Calculated properties

When a Ga atom (bonded to 5 O; 3.78 Å from the defect) at an O vacancy (charge 0; the missing O was bonded to 3 Ga; nearest metals Ga at 1.4 Å, Ga at 1.6 Å, Ga at 2.6 Å, Ga at 3.3 Å and Ga at 3.3 Å) in amorphous gallium zinc oxide with an atomic Ga:Zn ratio of 5:1 is calculated with HSE06 on r2SCAN geometries (remark: such values missed their lab check; a learned potential made the glass; includes a lasting rearrangement of the glass), the ⁷¹Ga C_Q is -9.0 MHz. We ran HSE06 on r2SCAN geometries on a Ga atom (bonded to 4 O; 2.86 Å from the defect) at an O vacancy holding two H (charge 0; as two H on metals; the missing O was bonded to 2 Ga and 1 Zn; nearest metals Ga at 1.7 Å, Ga at 2.9 Å, Ga at 3.1 Å, Zn at 3.6 Å and Ga at 3.7 Å) in amorphous gallium zinc oxide with an atomic Ga:Zn ratio of 1:1 (remark: such values missed their lab check; a learned potential made the glass; includes a lasting rearrangement of the glass) and found that its ⁷¹Ga C_Q is 20.1 MHz. We ran r2SCAN on a Ga atom (bonded to 5 O at 1.86 to 2.00 Å) in amorphous indium gallium zinc oxide with an atomic ratio of In:Ga:Zn = 1:3:2 (undefected host, quenched structure no. 6) (remark: such values missed their lab check; a learned potential made the glass) and found that its ⁷¹Ga C_Q is -12.6 MHz and its EFG asymmetry parameter η is 0.29. We ran LAK on r2SCAN geometries on a Ga atom (bonded to 4 O; 3.69 Å from the defect) at interstitial H (charge -1; as a hydroxyl; nearest metals Ga at 2.3 Å, Zn at 2.6 Å, Ga at 2.6 Å, In at 2.8 Å and Zn at 2.9 Å) in amorphous indium gallium zinc oxide with an atomic ratio of In:Ga:Zn = 1:4:1 (remark: such values missed their lab check; a learned potential made the glass; metals trap two of the electrons, and in HSE06 such forms are almost never as stable as charge +1; includes a lasting rearrangement of the glass) and found that its ⁷¹Ga C_Q is 16.4 MHz. We ran LAK on r2SCAN geometries on a Ga atom (bonded to 4 O; 3.19 Å from the defect) at an O vacancy (charge +2; the missing O was bonded to 3 Zn; nearest metals Zn at 1.8 Å, Zn at 1.9 Å, Ga at 3.0 Å, Ga at 3.1 Å and Ga at 3.2 Å) in amorphous gallium zinc oxide with an atomic Ga:Zn ratio of 1:2 (remark: such values missed their lab check; a learned potential made the glass; includes a lasting rearrangement of the glass; the sign means little, as η is near 1) and found that its ⁷¹Ga C_Q is -16.6 MHz. When a Ga atom (bonded to 5 O; 3.91 Å from the defect) at an O vacancy (charge 0; the missing O was bonded to 1 In and 2 Ga; nearest metals In at 1.6 Å, Ga at 1.7 Å, Ga at 2.4 Å, Ga at 3.2 Å and Ga at 3.7 Å) in amorphous indium gallium oxide with an atomic In:Ga ratio of 1:2 is calculated with LAK on r2SCAN geometries (remark: such values missed their lab check; a learned potential made the glass), the ⁷¹Ga C_Q is 17.1 MHz. We ran r2SCAN on a Ga atom (bonded to 4 O; 3.34 Å from the defect) (the lower in coupling of 2 such) at an O vacancy (charge +2; the missing O was bonded to 2 In and 1 Ga; nearest metals In at 2.3 Å, In at 2.3 Å, Ga at 3.2 Å, Ga at 3.3 Å and Ga at 3.3 Å) in amorphous In-Ga-Zn oxide (In:Ga:Zn = 1:1:2) (remark: such values missed their lab check; a learned potential made the glass; includes a lasting rearrangement of the glass) and found that its ⁷¹Ga C_Q is 12.9 MHz and its EFG asymmetry parameter η is 0.63. We ran LAK on r2SCAN geometries on a Ga atom (bonded to 5 O; 3.95 Å from the defect) (the higher in coupling of 2 such) at an O vacancy holding one H (charge +1; as H on metal; the missing O was bonded to 1 In, 1 Ga and 1 Zn; nearest metals In at 1.7 Å, Zn at 2.1 Å, Ga at 2.4 Å, In at 3.2 Å and In at 3.4 Å) in amorphous indium gallium zinc oxide with an atomic ratio of In:Ga:Zn = 2:3:1 (remark: such values missed their lab check; a learned potential made the glass; includes a lasting rearrangement of the glass) and found that its ⁷¹Ga C_Q is 17.2 MHz. When a Ga atom (bonded to 4 O at 1.81 to 1.90 Å) (the higher in coupling of 2 such) in amorphous gallium zinc oxide with an atomic Ga:Zn ratio of 2:1 (undefected host, quenched structure no. 4) is calculated with r2SCAN (remark: such values missed their lab check; a learned potential made the glass), the ⁷¹Ga C_Q is -12.2 MHz and the EFG asymmetry parameter η is 0.63. We ran LAK on r2SCAN geometries on a Ga atom (bonded to 5 O; 3.92 Å from the defect) at interstitial H (charge -1; as a hydroxyl; nearest metals Ga at 2.4 Å, Ga at 2.5 Å, Ga at 2.7 Å, Ga at 2.9 Å and Ga at 3.2 Å) in amorphous Ga2O3 (remark: such values missed their lab check; a learned potential made the glass; metals trap two of the electrons; includes a lasting rearrangement of the glass) and found that its ⁷¹Ga C_Q is 9.8 MHz. When a Ga atom (bonded to 4 O; 2.44 Å from the defect) at an O vacancy with one H 2.2 Å away (charge -1; as H on metal; the missing O was bonded to 2 In and 2 Ga; the metals nearest to the vacant site are In at 1.5 Å, Zn at 1.7 Å, In at 2.3 Å, Ga at 2.8 Å and Ga at 3.7 Å) in amorphous In-Ga-Zn oxide (In:Ga:Zn = 4:2:3) is calculated with r2SCAN (remark: such values missed their lab check; a learned potential made the glass; metals trap two of the electrons, and in HSE06 such forms are almost never as stable as charge +1), the ⁷¹Ga C_Q is 19.6 MHz and the EFG asymmetry parameter η is 0.25. When a Ga atom (bonded to 4 O at 1.81 to 1.87 Å) (the 2nd highest in coupling of 3 such) in amorphous gallium zinc oxide with an atomic Ga:Zn ratio of 1:5 (undefected host, quenched structure no. 6) is calculated with r2SCAN (remark: such values missed their lab check; a learned potential made the glass), the ⁷¹Ga C_Q is 12.9 MHz and the EFG asymmetry parameter η is 0.69. We ran r2SCAN on a Ga atom (bonded to 4 O; 3.26 Å from the defect) at an O vacancy (charge 0; the missing O was bonded to 1 In, 1 Ga and 1 Zn; nearest metals Ga at 1.6 Å, Zn at 1.8 Å, In at 2.5 Å, Zn at 3.2 Å and Ga at 3.3 Å) in amorphous indium gallium zinc oxide with an atomic ratio of In:Ga:Zn = 1:2:1 (remark: such values missed their lab check; a learned potential made the glass) and found that its ⁷¹Ga C_Q is -8.6 MHz and its EFG asymmetry parameter η is 0.70. We ran HSE06 on r2SCAN geometries on a Ga atom (bonded to 5 O; 2.84 Å from the defect) at an O vacancy (charge +2; the missing O was bonded to 3 Ga; nearest metals Ga at 2.0 Å, Ga at 2.0 Å, Ga at 2.3 Å, Ga at 2.8 Å and Ga at 3.0 Å) in amorphous indium gallium oxide with an atomic In:Ga ratio of 1:5 (remark: such values missed their lab check; a learned potential made the glass) and found that its ⁷¹Ga C_Q is 28.1 MHz. We ran LAK on r2SCAN geometries on a Ga atom (bonded to 4 O; 3.73 Å from the defect) at an O vacancy holding one H (charge -1; as H on metal; the missing O was bonded to 1 In and 2 Ga; nearest metals Ga at 1.6 Å, Ga at 1.6 Å, In at 2.3 Å, In at 3.4 Å and Ga at 3.6 Å) in amorphous indium gallium oxide with an atomic In:Ga ratio of 1:1 (remark: such values missed their lab check; a learned potential made the glass; metals trap two of the electrons, and in HSE06 such forms are almost never as stable as charge +1) and found that its ⁷¹Ga C_Q is 22.9 MHz. When a Ga atom (bonded to 4 O; 3.28 Å from the defect) at an O vacancy with one H 2.9 Å away (charge -1; as H on metal; the missing O was bonded to 1 Ga and 2 Zn; the metals nearest to the vacant site are Ga at 1.5 Å, Zn at 1.7 Å, Zn at 1.8 Å, Zn at 2.7 Å and Ga at 3.3 Å) in amorphous indium gallium zinc oxide with an atomic ratio of In:Ga:Zn = 1:3:6 is calculated with HSE06 on r2SCAN geometries (remark: such values missed their lab check; a learned potential made the glass; metals trap two of the electrons, and in HSE06 such forms are almost never as stable as charge +1), the ⁷¹Ga C_Q is 27.4 MHz.